Simulation summary

## zinc-blende gallium nitride
GW (G₀W₀@PBE) results
calculated band gap: 2.74 eV
measured: band gap 3.3 eV (zincblende, 0 K)

## rhombohedral PbMn4SeTe4 in R3m
r2SCAN meta-GGA results
calculated band gap: 0.00 eV

## rhombohedral CuAlC2O6 in R-3
DFT-LDA results
calculated band gap: 1.22 eV

## SiSe2 in I-42d
GW (G₀W₀@PBE) results
calculated band gap: 3.35 eV
measured: SiSe2 (phase not stated): band gap 2.4 eV

## rock-salt sodium fluoride, (111) plane strained biaxially by +2%
DFT (PBEsol) results
calculated band gap: 5.77 eV
measured: unstrained NaF (Fm-3m): band gap 11.5 eV

## alpha-chromia, (0001) plane strained biaxially by -0.5%
LAK results
calculated band gap: 2.84 eV
measured: unstrained Cr2O3 (R-3c): band gap 3.3 eV (mostly optical)

## rhombohedral InSbSe2Te in R3m
HSE06 hybrid DFT results
remark: doubtful: the step to a band edge, which was taken from another method's bands, may not hold here
calculated band gap: 0.47 eV

## tetragonal Ta2Nb3CN4 in I4/mmm
r2SCAN meta-GGA results
calculated band gap: 0.00 eV

## ceria (CeO2)
r²SCAN0 results
calculated band gap: 4.63 eV
measured: band gap 3.2 eV (approximate value)

## Zr2SnPtS8, 2D slab
HSE06 hybrid DFT results
calculated band gap: 1.81 eV

## Sb2FeGaO6 in R3
HSE06 hybrid DFT results
calculated band gap: 2.77 eV

## rhombohedral In4Ga3As7 in R3m
HSE06+D4 results
calculated band gap: 0.48 eV